{"compound": "bare tungsten(110)", "system": "reaction CH3O3S* + H2O → MeSO3H + OH* at a full inhibitor layer of methanesulfonic acid (bound by MeSO3H → CH3SO3* + ½ H2; 6.1 per nm²), A = 1.48 nm², P = 10 Pa", "method": "transition-state theory on optB88-vdW//r²SCAN+rVV10", "remark": "r2SCAN+rVV10 missed its lab check on layers' densities and losses; a higher saddle may lie on the way; a lower path may exist; the top comes before the co-reactant splits", "base-10 logarithm of the reverse rate coefficient in s⁻¹ at 250 °C": 10.2, "log10 of the reactive sticking coefficient at 250 °C": -10.4}
{"compound": "clean (100) surface of TiN", "system": "reaction [C2H3O2]* + WF6 → F* + [C2H3O2]WF5* at a full inhibitor layer of acetic acid (bound by AcOH → C2H3O2* + ½ H2; 5.6 per nm²), less one molecule per cell,, A = 1.78 nm², P = 10 Pa", "method": "transition-state theory on rev-vdW-DF2//r²SCAN+rVV10", "remark": "not checked against measurements; from a constrained structure, not a true saddle; other bonds change too; with estimated vibrations", "base-10 logarithm of the reverse rate coefficient in s⁻¹ at 400 °C": 8.8}